Simulation summary

When the (10-10) surface of FeAl6Si2 (P-62m) (17.3 Å film) is calculated with BEEF-vdW, the WF is 4.1 eV.

We ran DFT-r2SCAN on the (100) surface of HfFeNiSi2 (I-4m2) (5.5 Å film) (remark: doubtful) and found that its WF is 4.6 eV.

We ran MS1 on a (100)-oriented surface of Ba4SbBiO (#107) (film thickness 13.0 Å) and found that its WF is 2.6 eV.

When a (100)-oriented surface of Sr2CaZn9 (#12) (film thickness 4.5 Å) is calculated with r2SCAN+SOC, the WF is 2.9 eV.

When a (001)-oriented surface of La2Au (#62) (film thickness 18.8 Å) is calculated with WC, the WF is 1.5 eV.

When a (010)-oriented surface of SrCa2Au (#62) (film thickness 14.9 Å) is calculated with DFT-PBEsol, the WF is 2.7 eV.

When a (10-10)-oriented surface of Pd3Ni3Ge2Si (#189) (film thickness 21.5 Å) is calculated with DFT-r2SCAN, the WF is 4.7 eV.

When a (110)-oriented surface of RuRh2Pd (#123) (film thickness 7.6 Å) is calculated with DFT-HSE06, the WF is 4.9 eV.